First-principles data

According to r2SCAN+rVV10, RbPbPmCl6 [P-31c] has a me* in the ab plane of 8.3 m_0 and an electron m* (∥ c) of 7.8 m_0.
According to r2SCAN, Sr2InGaS5 [Cmc21] has a me* along a of 0.20 m_0, an electron m* (∥ c) of 0.91 m_0 and a me* along b of 1.9 m_0.
According to r2SCAN+rVV10, SrIn2Se2S2 [Cccm] has a me* along a of 0.18 m_0, an electron m* (∥ c) of 0.37 m_0 and a me* along b of 0.44 m_0.
At the r2SCAN+rVV10 level, Sr2BiInSe5 [Cmc21] shows a me* along a of 0.16 m_0, an electron m* (∥ c) of 0.27 m_0 and a me* along b of 0.49 m_0.
At the r2SCAN+rVV10 level, C7H7AgO3S [P2_1/c] shows an electron m* (∥ c) of 0.90 m_0, a me* along b of 1.0 m_0 and an effective mass of electrons normal to the (100) plane of 11 m_0.
According to r2SCAN, LiBaB9O15 [R3c] has a me* in the ab plane of 0.65 m_0 and an electron m* (∥ c) of 0.63 m_0.
At the r2SCAN+rVV10 level, C12H11Cl2N5O2 [P-1] shows an electron effective mass along a direction 4° from [100] of 5.0 m_0 and an electron effective mass me* at 6° to [111] of 38 m_0.
At the r2SCAN level, YbAgO2 [R-3m] shows a me* in the ab plane of 9.4 m_0.
According to r2SCAN+rVV10, C17H19NO2 [P21] has an electron effective mass along a direction 13° from [100] of 2.9 m_0 and an electron effective mass me* at 13° from the (001) normal of 6.4 m_0.
At the r2SCAN level, AgCd2TeO6 [P1] shows an electron effective mass me* at 18° to [1−10] of 4.4 m_0 and an electron effective mass me* at 20° to [110] of 5.6 m_0.
According to r2SCAN, TcO(SO4) [C2/c] has a me* along a of 1.2 m_0.
According to r2SCAN+rVV10, BaZnSnS4 [Fdd2] has an electron m* (∥ c) of 0.48 m_0, a me* along b of 0.81 m_0 and a me* along a of 0.85 m_0.
At the r2SCAN+U+rVV10 level, GeV2Br6 [C2/m] shows a me* along b of 0.43 m_0, a me* along a of 1.4 m_0 and an electron effective mass perpendicular to the ab plane of 3.0 m_0.
At the r2SCAN+U level, MnIn2SnO6 [R3] shows a me* in the ab plane of 0.24 m_0 and an electron m* (∥ c) of 0.25 m_0.
At the r2SCAN level, TbMo2SbO9 [C2/c] shows an electron effective mass me* at 9° to [10−1] of 2.0 m_0, an electron effective mass me* at 4° to [101] of 3.3 m_0 and a me* along b of 3.4 m_0.
According to r2SCAN+U, Rb3Ni2PaO6 [C2/m] has an effective mass of electrons in the [101] direction of 6.5 m_0.
At the r2SCAN+rVV10 level, Bi2OS2 [C2/m] shows a me* along a of 0.12 m_0, a me* along b of 0.93 m_0 and an electron effective mass perpendicular to the ab plane of 5.0 m_0.
According to r2SCAN+rVV10, HgZn3Te4 [Pmn2_1] has an electron m* (∥ c) of 0.088 m_0, a me* along a of 0.10 m_0 and a me* along b of 0.11 m_0.
At the r2SCAN+rVV10 level, CeOAt [P4/nmm] shows a me* in the ab plane of 3.2 m_0.
At the r2SCAN level, Rb4KAg3F12 [I4/mmm] shows a me* in the ab plane of 1.3 m_0 and an electron m* (∥ c) of 1.2 m_0.
At the r2SCAN level, Mg2ZnF6 [Pnnm] shows a me* along b of 0.54 m_0, an electron m* (∥ c) of 0.55 m_0 and a me* along a of 0.60 m_0.
According to r2SCAN, KNp3O9 [Pm] has a me* along b of 1.0 m_0 and an effective mass of electrons in the [101] direction of 1.8 m_0.
At the r2SCAN+rVV10 level, C8H7NO4S [P-1] shows a me* at 18° from the (010) plane normal of 2.6 m_0, a me* (18° from [001]) of 12 m_0 and an electron effective mass along a direction 13° from [100] of 14 m_0.
According to r2SCAN+rVV10, C7H8CdN4O5S [P2_1] has an electron effective mass along a direction 15° from [100] of 1.7 m_0, an electron effective mass me* at 15° from the (001) normal of 5.1 m_0 and a me* along b of 23 m_0.